1. silicon dioxide in No. 33, -3% biaxial strain parallel to (001): PBE+D3(BJ) average electron effective mass 0.53 mₑ; vs experiment: SiO2 (amorphous): electron mass = 0.5 m_e (film, tunnelling effective mass, thermally grown thin oxide, Fowler-Nordheim tunnelling)
2. spinel CdY2Se4: DFT (PBEsol) average electron effective mass 0.14 mₑ